DFT results

Formula & Space group & System & Theory & Remark & Result \\
\hline
Ta$_4$N$_5$ & I4/m & sulfur at an interstitial site ($\mathrm{S_{i}}$) & r2SCAN & - & interstitial sulfur binding energy -3.94 eV; effective volume of one added sulfur atom 9.2 Å³; change in total magnetic moment of the cell on adding one S atom 0.00 μB \\
Sn$_5$Te$_7$ & C2/m & sulfur at an interstitial site ($\mathrm{S_{i}}$) & r2SCAN+rVV10 & - & interstitial sulfur binding energy -0.57 eV; effective volume of one added sulfur atom 32.6 Å³; change in total magnetic moment of the cell on adding one S atom 0.00 μB \\
Ni9GaB8 & Cmcm & interstitial S & r2SCAN & - & interstitial sulfur binding energy -3.84 eV; effective volume of one added sulfur atom 17.4 Å³; change in total magnetic moment of the cell on adding one S atom 0.00 μB \\
β-GdH$_2$ & - & sulfur at an interstitial site ($\mathrm{S_{i}}$) & r2SCAN & - & interstitial sulfur binding energy 1.41 eV; effective volume of one added sulfur atom 17.6 Å³; change in total magnetic moment of the cell on adding one S atom 0.00 μB \\
TaW3 & Fm-3m & interstitial S & r2SCAN & sensitive to the k-mesh & interstitial sulfur binding energy -4.03 eV \\
W$_2$N$_3$ & Cm & sulfur at an interstitial site ($\mathrm{S_{i}}$) & r2SCAN & - & interstitial sulfur binding energy -4.48 eV; effective volume of one added sulfur atom 15.9 Å³; change in total magnetic moment of the cell on adding one S atom 0.00 μB \\
ZrAl$_4$C$_4$ & P$\bar{3}$m1 & sulfur at an interstitial site ($\mathrm{S_{i}}$) & r2SCAN & - & interstitial sulfur binding energy -2.75 eV; effective volume of one added sulfur atom 23.3 Å³; change in total magnetic moment of the cell on adding one S atom 0.00 μB \\
Nb$_{10}$C$_7$ & C2/m & sulfur at an interstitial site ($\mathrm{S_{i}}$) & r2SCAN & - & interstitial sulfur binding energy 1.15 eV; effective volume of one added sulfur atom 8.9 Å³; change in total magnetic moment of the cell on adding one S atom 0.00 μB \\
Ta$_6$CN$_2$ & P$\bar{3}$1m & sulfur at an interstitial site ($\mathrm{S_{i}}$) & r2SCAN & - & interstitial sulfur binding energy -2.05 eV; effective volume of one added sulfur atom 13.5 Å³; change in total magnetic moment of the cell on adding one S atom 0.00 μB \\
Ta3Al2C & P4132 & interstitial S & r2SCAN & with one C atom pushed out of its site, with the framework broken & interstitial sulfur binding energy -3.56 eV \\
D03 Fe3Co & Fm-3m & interstitial S & r2SCAN & sensitive to the k-mesh & interstitial sulfur binding energy -2.82 eV \\
IrGe & Pnma & interstitial S & r2SCAN & - & interstitial sulfur binding energy -1.89 eV; effective volume of one added sulfur atom 19.7 Å³; change in total magnetic moment of the cell on adding one S atom 0.00 μB \\
MoZn$_7$ & Fm$\bar{3}$m & sulfur at an interstitial site ($\mathrm{S_{i}}$) & r2SCAN & sensitive to the k-mesh, with the framework broken & interstitial sulfur binding energy -1.30 eV \\
Hf2AuN & P63/mmc & S interstitial (S_i) & r2SCAN & with the framework broken & interstitial sulfur binding energy -0.41 eV \\
YAl$_3$N$_4$ & Cm & sulfur at an interstitial site ($\mathrm{S_{i}}$) & r2SCAN & with the framework broken & interstitial sulfur binding energy -1.06 eV \\
MgMo$_2$O$_7$ & P2$_1$/c & sulfur at an interstitial site ($\mathrm{S_{i}}$) & r2SCAN & - & interstitial sulfur binding energy -1.45 eV; effective volume of one added sulfur atom 13.0 Å³; change in total magnetic moment of the cell on adding one S atom 0.00 μB \\